crystal & space group & case & theory & density of electronic states g(E) within roughly 0.4 eV on either side of the Fermi level [states/eV per atom] \\
\hline
Ba7Al4Ge9 & No. 42 & Hg-for-Al substitution (4-fold site), 1-in-8 replacement & vdW-DF-cx & 0.342 \\